DFT-r2SCAN predicts that IrInSn3 (Pmma) has a Sn 5s orbital occupancy per atom of 1.4, a band center ε_5s − EF of occupied Sn states of -7.62 eV, a Sn 5p orbital occupancy per atom of 2.5 and a band center ε_5p − EF of occupied Sn states of -3.49 eV.

r²SCAN+U predicts that Ba3Co2RuO9 (Cm, No. 8) has an O 2p orbital occupancy per atom of 5.1 and an occupied O 2p band centre relative to the VBM of -2.81 eV.

DFT-r2SCAN predicts that KGdTa2O7 (P4/mmm, No. 123) has a K 3p orbital occupancy per atom of 6.0, an occupied K 3p band centre relative to the VBM of -12.03 eV, a Gd 5d orbital occupancy per atom of 1.1, an occupied Gd 5d band centre relative to the VBM of -3.07 eV, a Gd 4f orbital occupancy per atom of 7.1 and an occupied Gd 4f band centre relative to the VBM of -3.83 eV.

r²SCAN+rVV10 gives C10H8N4I4 (P-1) a C 2p orbital occupancy per atom of 2.7, an occupied C 2p band centre relative to the VBM of -5.64 eV, a H 1s orbital occupancy per atom of 0.7, an occupied H 1s band centre relative to the VBM of -6.49 eV, a N 2p orbital occupancy per atom of 3.3 and an occupied N 2p band centre relative to the VBM of -5.06 eV.

DFT-r2SCAN predicts that La6CoRu2Au (R3, No. 146) has a Ru 4d orbital occupancy per atom of 7.5, a band center ε_4d − EF of occupied Ru states of -1.85 eV, an Au 5d orbital occupancy per atom of 9.5 and a band center ε_5d − EF of occupied Au states of -5.28 eV.

DFT-r2SCAN gives LaNiIn3 (I4mm) an In 5s orbital occupancy per atom of 1.1, a band center ε_5s − EF of occupied In states of -5.50 eV, an In 5p orbital occupancy per atom of 2.1 and a band center ε_5p − EF of occupied In states of -2.63 eV.

DFT-r2SCAN gives Hf2Mo4Ga3C3 (C2/c) a Ga 4p orbital occupancy per atom of 2.2, a band center ε_4p − EF of occupied Ga states of -3.48 eV, a C 2p orbital occupancy per atom of 3.1 and a band center ε_2p − EF of occupied C states of -5.10 eV.

r²SCAN+U predicts that AcNpO4 (C2/c, No. 15) has a Np 5f orbital occupancy per atom of 3.6, an occupied Np 5f band centre relative to the VBM of -1.81 eV, an O 2p orbital occupancy per atom of 4.6 and an occupied O 2p band centre relative to the VBM of -2.95 eV.

DFT-r2SCAN gives Pd12Sn3Sb (P4/mmm, No. 123) a Sb 5s orbital occupancy per atom of 1.6, a band center ε_5s − EF of occupied Sb states of -10.15 eV, a Sb 5p orbital occupancy per atom of 3.0 and a band center ε_5p − EF of occupied Sb states of -5.15 eV.

r²SCAN+rVV10 predicts that MnCl3F4 (P-1, No. 2) has a Mn 3d orbital occupancy per atom of 4.6, a band center ε_3d − EF of occupied Mn states of -4.23 eV, a Cl 3p orbital occupancy per atom of 4.8, a band center ε_3p − EF of occupied Cl states of -2.63 eV, a F 2p orbital occupancy per atom of 5.5 and a band center ε_2p − EF of occupied F states of -4.40 eV.

DFT-r2SCAN predicts that SrMgZnF6 (P-31c) has a Zn 3d orbital occupancy per atom of 10, an occupied Zn 3d band centre relative to the VBM of -2.48 eV, a F 2p orbital occupancy per atom of 5.8 and an occupied F 2p band centre relative to the VBM of -2.13 eV.

DFT-r2SCAN gives TlMn3S5 (P-1) a Tl 6s orbital occupancy per atom of 1.9, a band center ε_6s − EF of occupied Tl states of -5.13 eV, a Tl 6p orbital occupancy per atom of 0.9, a Mn 3d orbital occupancy per atom of 5.3, a band center ε_3d − EF of occupied Mn states of -3.46 eV and a S 3p orbital occupancy per atom of 4.8.

r²SCAN+rVV10 gives Rb2YGaCl6 (R-3, No. 148) a Cl 3p orbital occupancy per atom of 5.5 and an occupied Cl 3p band centre relative to the VBM of -2.46 eV.

DFT-r2SCAN predicts that BaLaAu (Cmcm) has a Ba 5p orbital occupancy per atom of 6.0, a band center ε_5p − EF of occupied Ba states of -14.18 eV, a La 5d orbital occupancy per atom of 2.5, a band center ε_5d − EF of occupied La states of -0.99 eV, a La 4f orbital occupancy per atom of 0.1 and a band center ε_4f − EF of occupied La states of -1.37 eV.

DFT-r2SCAN predicts that Ag6F5 (C2/m, No. 12) has an Ag 4d orbital occupancy per atom of 9.9, a band center ε_4d − EF of occupied Ag states of -2.66 eV, a F 2p orbital occupancy per atom of 5.7 and a band center ε_2p − EF of occupied F states of -4.52 eV.

DFT-r2SCAN gives Ni4Cu3In (Pmma, No. 51) an In 5p orbital occupancy per atom of 2.7 and a band center ε_5p − EF of occupied In states of -3.95 eV.

DFT-r2SCAN gives Y2AuGe3 (Fmmm, No. 69) a Ge 4p orbital occupancy per atom of 3.0 and a band center ε_4p − EF of occupied Ge states of -4.03 eV.

DFT-r2SCAN gives Cr4Mn3 (I4/mmm, No. 139) a Cr 3d orbital occupancy per atom of 5.1, a band center ε_3d − EF of occupied Cr states of -2.65 eV, a Mn 3d orbital occupancy per atom of 5.5 and a band center ε_3d − EF of occupied Mn states of -3.50 eV.

r²SCAN+rVV10 gives C15H8Br2O3 (P-1, No. 2) a Br 4p orbital occupancy per atom of 5.0 and an occupied Br 4p band centre relative to the VBM of -2.54 eV.

r²SCAN+rVV10 gives Ba3Bi2F (Cmcm, No. 63) a F 2p orbital occupancy per atom of 5.7 and a band center ε_2p − EF of occupied F states of -6.39 eV.

DFT-r2SCAN gives YPtZn2Ga (Imm2, No. 44) a Ga 4s orbital occupancy per atom of 1.4, a band center ε_4s − EF of occupied Ga states of -6.73 eV, a Ga 4p orbital occupancy per atom of 2.9 and a band center ε_4p − EF of occupied Ga states of -3.38 eV.

DFT-r2SCAN predicts that HfTiPd4Al2 (P-6m2, No. 187) has an Al 3p orbital occupancy per atom of 2.3 and a band center ε_3p − EF of occupied Al states of -3.02 eV.

DFT-r2SCAN gives ScMgPd2Ga2 (P-3m1, No. 164) a Ga 4p orbital occupancy per atom of 2.6 and a band center ε_4p − EF of occupied Ga states of -2.86 eV.

DFT-r2SCAN gives La5Mg (R32, No. 155) a La 5d orbital occupancy per atom of 2.4, a band center ε_5d − EF of occupied La states of -0.93 eV, a La 4f orbital occupancy per atom of 0.1 and a band center ε_4f − EF of occupied La states of -0.61 eV.

DFT-r2SCAN gives SrCaSiS4 (P21/m) a Si 3p orbital occupancy per atom of 2.3, a S 3p orbital occupancy per atom of 5.0 and an occupied S 3p band centre relative to the VBM of -2.05 eV.

DFT-r2SCAN predicts that Sc4HfNi5 (P4/mmm, No. 123) has a Sc 3d orbital occupancy per atom of 1.9, a band center ε_3d − EF of occupied Sc states of -2.22 eV, a Hf 5d orbital occupancy per atom of 3.2, a band center ε_5d − EF of occupied Hf states of -2.89 eV, a Ni 3d orbital occupancy per atom of 8.9 and a band center ε_3d − EF of occupied Ni states of -2.19 eV.

DFT-r2SCAN gives UPtSn (P-62m, No. 189) a Sn 5s orbital occupancy per atom of 1.3, a band center ε_5s − EF of occupied Sn states of -8.02 eV, a Sn 5p orbital occupancy per atom of 2.6 and a band center ε_5p − EF of occupied Sn states of -3.42 eV.

DFT-r2SCAN predicts that Ni5Pt4Cu4 (I4/m, No. 87) has a Ni 3d orbital occupancy per atom of 8.8, a band center ε_3d − EF of occupied Ni states of -2.03 eV, a Pt 5d orbital occupancy per atom of 9.1, a band center ε_5d − EF of occupied Pt states of -3.55 eV, a Cu 3d orbital occupancy per atom of 9.8 and a band center ε_3d − EF of occupied Cu states of -2.65 eV.

DFT-r2SCAN predicts that BaAg3Ge (I4mm, No. 107) has a Ge 4p orbital occupancy per atom of 3.7 and a band center ε_4p − EF of occupied Ge states of -2.30 eV.

DFT-r2SCAN predicts that Cs2LiF3 (C2/m, No. 12) has a Cs 5p orbital occupancy per atom of 5.9, an occupied Cs 5p band centre relative to the VBM of -5.18 eV, a F 2p orbital occupancy per atom of 5.9 and an occupied F 2p band centre relative to the VBM of -0.59 eV.

DFT-r2SCAN gives Y5Rh2Te (I4/mcm, No. 140) an Y 4d orbital occupancy per atom of 2.0, a band center ε_4d − EF of occupied Y states of -1.93 eV, a Rh 4d orbital occupancy per atom of 8.4, a band center ε_4d − EF of occupied Rh states of -2.51 eV, a Te 5s orbital occupancy per atom of 1.6 and a band center ε_5s − EF of occupied Te states of -12.57 eV.

DFT-r2SCAN gives SrCu2Ga (R-3m) a Cu 3d orbital occupancy per atom of 9.8, a band center ε_3d − EF of occupied Cu states of -3.23 eV, a Ga 4s orbital occupancy per atom of 1.4, a band center ε_4s − EF of occupied Ga states of -6.75 eV, a Ga 4p orbital occupancy per atom of 3.2 and a band center ε_4p − EF of occupied Ga states of -2.50 eV.